First-principles data

AlAu2MgSr (I-4m2) by r2SCAN -> volume-normalized absorption cross section of a small nanosphere in water (400–700 nm) 26 μm²/μm³, volume-normalized absorption cross section of a small nanosphere in water (700–1350 nm) 4.0 μm²/μm³
Ir4MgY (F-43m) by r2SCAN -> volume-normalized absorption cross section of a small nanosphere in water (400–700 nm) 10 μm²/μm³, volume-normalized absorption cross section of a small nanosphere in water (700–1350 nm) 3.2 μm²/μm³
ZnRu5Y2B2 (P4/mbm) by r2SCAN -> volume-normalized absorption cross section of a small nanosphere in water (400–700 nm) 17 μm²/μm³, volume-normalized absorption cross section of a small nanosphere in water (700–1350 nm) 5.0 μm²/μm³
Al2Ga2AgCa (P-3m1) by r2SCAN -> volume-normalized absorption cross section of a small nanosphere in water (400–700 nm) 12 μm²/μm³, volume-normalized absorption cross section of a small nanosphere in water (700–1350 nm) 5.1 μm²/μm³
NiCaP2 (I-4m2) by r2SCAN -> volume-normalized absorption cross section of a small nanosphere in water (400–700 nm) 22 μm²/μm³, volume-normalized absorption cross section of a small nanosphere in water (700–1350 nm) 11 μm²/μm³
ZnLa4 (I4/mmm) by r2SCAN -> volume-normalized absorption cross section of a small nanosphere in water (400–700 nm) 16 μm²/μm³, volume-normalized absorption cross section of a small nanosphere in water (700–1350 nm) 4.0 μm²/μm³
AlZn2Pt4La (R-3m) by r2SCAN -> volume-normalized absorption cross section of a small nanosphere in water (400–700 nm) 21 μm²/μm³, volume-normalized absorption cross section of a small nanosphere in water (700–1350 nm) 4.0 μm²/μm³
Al3Au2Ca2 (C2/m) by r2SCAN -> volume-normalized absorption cross section of a small nanosphere in water (400–700 nm) 18 μm²/μm³, volume-normalized absorption cross section of a small nanosphere in water (700–1350 nm) 5.8 μm²/μm³
Zn11ScSi (C2/m) by r2SCAN -> volume-normalized absorption cross section of a small nanosphere in water (400–700 nm) 7.3 μm²/μm³, volume-normalized absorption cross section of a small nanosphere in water (700–1350 nm) 2.8 μm²/μm³
ZnNi4La2P3 (P-4m2) by r2SCAN -> volume-normalized absorption cross section of a small nanosphere in water (400–700 nm) 17 μm²/μm³, volume-normalized absorption cross section of a small nanosphere in water (700–1350 nm) 7.7 μm²/μm³
Al3ZnPd2Hf3 (P-62m) by r2SCAN -> volume-normalized absorption cross section of a small nanosphere in water (400–700 nm) 14 μm²/μm³, volume-normalized absorption cross section of a small nanosphere in water (700–1350 nm) 4.1 μm²/μm³
Pd5SrSi3 (Cmcm) by r2SCAN -> volume-normalized absorption cross section of a small nanosphere in water (400–700 nm) 22 μm²/μm³, volume-normalized absorption cross section of a small nanosphere in water (700–1350 nm) 5.1 μm²/μm³